Computed values

Task: estimate the a mean-field microkinetic model on optB88-vdW//rev-vdW-DF2 (worse than guessing on published processes) result for thermal ALD of Ir on Ir(111) from Ir(acetylacetonate)(CO)2, followed by H2O (doses: 10 Pa for 2 s then 100 Pa for 10 s, with 5 s purges, acac: acetylacetonate) (remark: this model missed its lab check; the model has no sink for the precursor's carbon, so any that stays limits growth; self-limited growth, with solid C favoured).
Answer: net growth per cycle (GPC) of Ir at 200 °C 2.8 atoms/nm²